Calculated properties

With r2SCAN+rVV10, we obtain for La2AsS (space group R-3m) an E_f of -2.18 eV atom⁻¹.

With r2SCAN+U, we obtain for CaLaCrMoO6 (space group Pc, monoclinic) a largest atomic magnetic moment of 2.34 μ_B, a saturation magnetization of 0.10 T and a min(E_non-FM) − E_FM of -63 meV per magnetic atom.

With r2SCAN+rVV10, we obtain for Ti4Zn3Al (space group Pmmm, orthorhombic) a bulk modulus K of 118 GPa.

Calculations on β-dialuminum tritelluride with r2SCAN+rVV10 yield a bulk modulus K of 18 GPa.

Calculations on Cu2CdSiSe2S2 (space group C2, monoclinic) with r2SCAN+rVV10 yield an energy of the next band above the CBM at the same k-point, relative to the CBM of 0.90 eV, a closest approach in energy of the top valence band to the next lower band around the VBM of 0.02 eV, a smallest principal effective mass of holes of 0.64 m0, an effective hole mass m_h* along the direction of largest mass of 1.89 m0, a splitting between the spin-up and spin-down valence band maxima of 0.00 eV and an energy separation to the next band at the valence band maximum of 0.02 eV.

Calculations on the (111) surface of VZn2Al (space group P4/mmm, tetragonal) with r²SCAN yield an E_vac − E_F of 4.66 eV.

With r2SCAN+rVV10, we obtain for NiIn15Sb8P8 (space group C2, monoclinic) a density of 5.39 g/cc, an E_hull (compound itself excluded from the hull) of 78 meV per atom, a cohesive energy per atom of 3.19 eV atom⁻¹ and a density of states at the Fermi energy of 0.19 per eV per atom.

Calculations on Ag2InGaTe2Se2 (space group C2) with HSE06+D3 yield a calculated bandgap of 1.24 eV.